[DFT (LDA)] tetragonal Rh3V2 (No. 139): electronic density of states near the Fermi level (within about 0.2 eV) = 1.250 states/eV per atom
[DFT-PBEsol] tetragonal FePtCaGe2 (No. 119), on the lattice of CaCuFeGe2: electronic density of states near the Fermi level (within about 0.2 eV) = 0.464 states/eV per atom